Simulation summary

[r²SCAN+rVV10] orthorhombic RbCoO2 [Ima2, No. 46]: maximum on-site magnetic moment = 2.53 μ_B, μ_0M = 0.00 T, ferromagnetic stabilization energy relative to the lowest competing magnetic order = -251.4 meV per magnetic atom
[r²SCAN+rVV10] Mn2CrF6 [P21/c]: maximum on-site magnetic moment = 4.13 μ_B, μ_0M = 0.00 T, ferromagnetic stabilization energy relative to the lowest competing magnetic order = -21 meV per magnetic atom
[r2SCAN] tetragonal TiFeNiAl [P4/nmm, No. 129] (remark: the magnetic order is undecided): maximum on-site magnetic moment = 0.56 μ_B, μ_0M = 0.00 T, absolute value of the spin polarization at E_F = 0.0 %, ferromagnetic stabilization energy relative to the lowest competing magnetic order = -3 meV per magnetic atom
[r2SCAN] triclinic V2F9 [P1, No. 1] (remark: the magnetic order is undecided): maximum on-site magnetic moment = 0.39 μ_B, μ_0M = 0.08 T, ferromagnetic stabilization energy relative to the lowest competing magnetic order = 1 meV per magnetic atom
[r²SCAN+rVV10] Gd2NCl2 [P3m1] (remark: the magnetic order is undecided): maximum on-site magnetic moment = 7.15 μ_B, μ_0M = 1.64 T, absolute value of the spin polarization at E_F = 68 %, ferromagnetic stabilization energy relative to the lowest competing magnetic order = 0.1 meV per magnetic atom
[r2SCAN] Ba3Rh2CuAs3 [P-62m]: maximum on-site magnetic moment = 0.20 μ_B, μ_0M = 0.00 T, absolute value of the spin polarization at E_F = 0.0 %, ferromagnetic stabilization energy relative to the lowest competing magnetic order = -1.7 meV per magnetic atom
[r²SCAN+U] LiVMoCl6 [P312]: maximum on-site magnetic moment = 2.40 μ_B, μ_0M = 0.00 T
[r²SCAN+U] tetragonal CrTcSbO6 [P4_2nm, No. 102]: maximum on-site magnetic moment = 2.39 μ_B, μ_0M = 0.00 T, ferromagnetic stabilization energy relative to the lowest competing magnetic order = -47.4 meV per magnetic atom
[r2SCAN] orthorhombic Mn2GeSi2 [Pcca, No. 54]: maximum on-site magnetic moment = 2.74 μ_B, μ_0M = 0.00 T, absolute value of the spin polarization at E_F = 0.0 %
[PBE+U] monoclinic Mn5O8(OH)2 [Cm, No. 8]: maximum on-site magnetic moment = 3.43 μ_B, μ_0M = 1.24 T, ferromagnetic stabilization energy relative to the lowest competing magnetic order = 10 meV per magnetic atom
[r2SCAN] rhombohedral KCr(CO3)2 [R-3, No. 148] (remark: the magnetic order is undecided): maximum on-site magnetic moment = 2.44 μ_B, μ_0M = 0.29 T, ferromagnetic stabilization energy relative to the lowest competing magnetic order = 0.0 meV per magnetic atom
[r²SCAN+U] trigonal NaMnOF [P3m1, No. 156]: maximum on-site magnetic moment = 3.99 μ_B, μ_0M = 0.00 T, ferromagnetic stabilization energy relative to the lowest competing magnetic order = -122 meV per magnetic atom
[r²SCAN+U+rVV10] trigonal Cs3Mo2Cl9 [P-3m1, No. 164]: maximum on-site magnetic moment = 2.07 μ_B, μ_0M = 0.00 T, ferromagnetic stabilization energy relative to the lowest competing magnetic order = -28 meV per magnetic atom
[r²SCAN+rVV10] monoclinic ReSeBr3 [C2/m, No. 12]: maximum on-site magnetic moment = 0.35 μ_B, μ_0M = 0.00 T, ferromagnetic stabilization energy relative to the lowest competing magnetic order = -9 meV per magnetic atom
[r2SCAN] orthorhombic Mn2NbN3 [Cmc2_1, No. 36]: maximum on-site magnetic moment = 3.68 μ_B, μ_0M = 0.00 T, ferromagnetic stabilization energy relative to the lowest competing magnetic order = -250 meV per magnetic atom
[r2SCAN] monoclinic SrN [C2/m, No. 12]: maximum on-site magnetic moment = 0.25 μ_B, μ_0M = 0.00 T, ferromagnetic stabilization energy relative to the lowest competing magnetic order = -63 meV per magnetic atom